Calculated properties

| formula | case | method | remark | force constant k of the Fe–N stretch (3 nearest N atoms) [eV/Å²] | force constant k of the Fe–Ga stretch (3 nearest Ga atoms) [eV/Å²] | Fe–Ga stretching force constant for the 4th to 6th nearest Ga atoms [eV/Å²] |
|---|---|---|---|---|---|---|
| GaN | iron at an interstitial site (Fe_i), q = +2, 4 unpaired spins | HSE06 hybrid DFT | the force constants are rough | 6.9 | 6.7 | 7.3 |